DFT results

* Ba₂ZrTiO₆ (Fm3̄m, no. 225), at 6 GPa: PBEsol+U (remark: doubtful: it includes the strain energy of another functional's geometry) enthalpy relative to the Pmm2 structure -24.96 meV/atom